{"compound": "Cu2NiO3", "space_group": "Pmmn, orthorhombic", "method": "a learned potential, quasi-harmonic to first order, on a structure that the potential relaxed and DFT didn't", "thermal expansion coefficient along the c axis at room temperature from a machine-learned potential [ppm/K]": 13.4}
{"compound": "Sc3Rh2Ga9", "space_group": "Immm, orthorhombic", "method": "a learned potential, quasi-harmonic to first order, on a structure that the potential relaxed and DFT didn't", "thermal expansion coefficient along the c axis at room temperature from a machine-learned potential [ppm/K]": 13.5}
{"compound": "Zr4AlN2", "space_group": "Cmcm, orthorhombic", "method": "a learned potential, quasi-harmonic to first order, on a structure that the potential relaxed and DFT didn't", "thermal expansion coefficient along the c axis at room temperature from a machine-learned potential [ppm/K]": 6.2}